First-principles data

r2SCAN, for the best-conducting or the mean polarisation run on Sc2WAlC2 (P63/mmc) (remark: above a zero of ε1 at 1.46 eV that is too damped to count) finished: ħω_p of the lowest plasmon (most conductive polarisation or polarisation average) = 16.85 eV
DFT-r2SCAN run on Cu2SiSeS2 (Imm2) finished: conduction-band density of states effective mass = 0.84 mₑ, electron effective mass in the lightest direction = 0.16 mₑ, electron effective mass in the heaviest direction = 1.59 mₑ, splitting between the lowest and next conduction bands at the conduction band minimum = 1.80 eV, hole density-of-states effective mass = 2.10 mₑ, mh* along the lightest direction = 0.37 mₑ